AlAs (F-43m) at 6.25% Te occupancy of the As site (1.4×10²¹ Te atoms per cm³), regularly spaced neutral dopants, constrained to the pristine r2SCAN cell, no SO coupling | LAK on r2SCAN geometries (remark: not checked against measurements) | Fermi level above the conduction band edge: 0.424 eV
N(CH3)3 on Al-terminated NiAl(100) | rev-vdW-DF2 | shortest bond from adsorbate N to surface Al: 2.19 Å | C-N bond length within the adsorbate: 1.49 Å
amorphous gallium zinc oxide with an atomic Ga:Zn ratio of 1:1, O atom (bonded to 1 Ga and 2 Zn; 1.85 Å from the defect) at interstitial H (charge +1; as a hydroxyl; nearest metals Ga at 2.4 Å, Ga at 2.4 Å, Zn at 2.5 Å, Zn at 2.6 Å and Zn at 2.9 Å) | LAK on r2SCAN geometries (remark: such values missed their lab check; a learned potential made the glass; the sign means little, as η is near 1) | quadrupole coupling C_Q of ¹⁷O: -4.19 MHz
amorphous Ga-Zn oxide (Ga:Zn = 5:1), O atom (bonded to 3 Ga; 3.37 Å from the defect) at an O vacancy holding one H (charge +1; as H on metal; the missing O was bonded to 2 Ga and 1 Zn; nearest metals Ga at 1.6 Å, Zn at 2.3 Å, Ga at 2.8 Å, Ga at 2.8 Å and Ga at 3.2 Å) | r2SCAN (remark: not checked against measurements; a learned potential made the glass; without the cell's charged background, about 0.2 eV higher per unit of positive charge; with the core hole its sign may differ) | initial-state O 1s binding-energy shift (relative to its element's mean in the defect-free film): -0.29 eV | initial-state O 1s binding-energy shift (relative to the same atom without the defect): 0.04 eV
CH–O bond-breaking step HCO* → CH* + O* on Ni-terminated δ-Ni2Si(100) (b < a < c) with 15.3 Si nm⁻² preadsorbed, slab cell with a surface area of 1.05 nm² | r2SCAN+rVV10//rev-vdW-DF2 (remark: the same calculation in rev-vdW-DF2 missed its lab check on clean surfaces' barriers) | activation barrier from the adsorbed reactant: 0.67 eV | reverse activation barrier from the separately adsorbed products: 2.60 eV | energy of the transition state less that on the clean surface, both relative to the gas: -0.77 eV
a free-standing (100) film of 6 cation layers cut from monoclinic (P21/c) Hf0.5Zr0.5O2, Hf and Zr in alternate planes, with 1 × (O replaced by 2 F) on each face per 27 Å² cell | HSE06 on r2SCAN+rVV10 geometries (remark: this method missed its lab check; the k-mesh can miss a band edge) | ionisation energy (from the bulk band edge, mean of both faces): 9.86 eV
hydroxylated monoclinic HfO2(001), with 7.6 bridging OH per nm², surface Hf atom (bonded to 7 O, and to N of the adsorbate; 1.3 Å below the adsorbate-free surface's top heavy atom) beside intact adsorbed N2H4, coverage 0.95 per nm² | r2SCAN ΔSCF on r2SCAN+rVV10 geometries (remark: its lab check passed, but had no case like this; its calibration, in a metal, may not carry over; less sure for a transition metal in a compound) | core-level Hf 4f7/2 binding energy (from the vacuum level of the adsorbate-free surface, calibrated to one measured line): 21.63 eV
SiO2/Si(110), O atom (bonded to 2 Si at 1.61 to 1.62 Å with an angle of 126°; 2.0 Å from the defect's centre; 5.3 Å into the amorphous SiO2 from the interface) at a Si dangling bond (backed by three O) with added F (charge 0; 4.6 Å into the amorphous SiO2 from the interface) in a stack | r2SCAN ΔSCF on HSE06 geometries (remark: atoms' shifts narrowly missed their lab check; one small model of the interface) | core-level O 1s binding-energy shift (relative to the same atom without the defect): 0.29 eV
one Se atom on free-standing monolayer 1H-MoS2 with O in place of one S of the upper face, at the transition state for passing through | r2SCAN+rVV10 (remark: bonds of the sheet break open; new bonds form within the sheet) | harmonic wavenumber of the guest with the sheet held still (highest mode): 300 cm-1 | harmonic wavenumber of the guest with the sheet held still (2nd highest mode): 147 cm-1
clean, distorted cubic TaN(100) surface, C atom (bonded to H and 2 C; one of 4 alike) of intact adsorbed benzotriazole, surface concentration Γ = 0.65 nm⁻² | RPBE ΔSCF on r2SCAN+rVV10 geometries (remark: not checked against measurements; the thin slab distorts; the surface is metastable, as it has a lower form; the slab is probably too thin, so it may be 0.4 eV off) | core-level C 1s binding-energy shift (relative to C bonded to H and 2 C in gaseous benzotriazole, a mean over 4 such atoms, after adding the adsorbate-free surface's work function): -2.47 eV
wurtzite GaN, tin atom occupying a gallium lattice site paired with the nitrogen vacancy, charge +1, spin 1/2, about C1 symmetry, nucleus: Ga with 4 N at 1.93 to 1.95 Å, 3.13 Å from the atom with the most spin | HSE06 | quadrupole coupling eQVzz/h of ⁶⁹Ga: -4.73 MHz | field-gradient asymmetry η: 0.57 | net spin on the atom (in its Voronoi cell): 0.007 electrons | net s spin on the atom (in its PAW sphere): 0.003 electrons | net p spin on the atom (in its PAW sphere): 0.003 electrons | net d spin on the atom (in its PAW sphere): 0.001 electrons
single Ni adatom on 4H-SiC(0001) with one H bonded to each top Si atom, reactive adsorption included | HSE06+D3(BJ)//r2SCAN+rVV10 (remark: the same calculation in r2SCAN+rVV10 missed its lab check; it reacts with the surface, and a lower structure may well be missing) | binding energy against the free atom (positive if bound): 2.18 eV
SiGe (F-43m) at 6.25% Mn occupancy of the Si site (1.5×10²¹ Mn atoms per cm³), chemically ordered alloy, periodic neutral impurities, r2SCAN lattice of the undoped host, spin-orbit coupling neglected | HSE06 on r2SCAN geometries (remark: not checked against measurements; its carriers are neither clearly free nor bound) | shift of the conduction band edge on doping (aligned at the host's cores): 0.108 eV | spectral weight kept by the conduction band edge: 89 % | share of the conduction band edge on Mn: 7.8 %
RhCl(PF3)2(a) → RhCl(PF3)(a) + PF3(a) on oxygen-precovered rhodium (211) at 7.9 O nm⁻², slab cell with a surface area of 1.78 nm² | rev-vdW-DF2 (remark: this method missed its lab check on clean surfaces' barriers; the surface itself rearranges; the layer rearranges into a higher form than its reference, and a lower one may exist; it may split as it lands; the barrier may be far too high, as the path may not begin at the reactant's lowest pose) | activation barrier from the adsorbed reactant: 0.42 eV
α-cristobalite SiO2(101) with 4.9 NH2 per nm², etch step (*O)SiF3 + HF(g) + NH3(g) → *OH + NH3(g) + SiF4(g) (HF breaking the last Si-O back bond, with NH3 as the proton's relay; once the site has reacted with 2 HF), 1.63 nm² cell | HSE06-D3(BJ)//r2SCAN+rVV10 (remark: r2SCAN+rVV10 missed its lab check on barriers; the surface is metastable, as it has a lower form) | activation barrier (from an intermediate): 0.71 eV | transition-state energy (relative to the separated reactants): -0.72 eV | reverse barrier (from an intermediate): 0.69 eV
gaseous AsH2(hmds), name: (bis(trimethylsilyl)amino)arsine | G0W0@ωB97X-D3(BJ)//ωB97X-D3(BJ) | binding energy of occupied level 13 (counted from the highest, with levels of like energy grouped): 16.4 eV | binding energy of occupied level 14 (counted from the highest, with levels of like energy grouped): 19.6 eV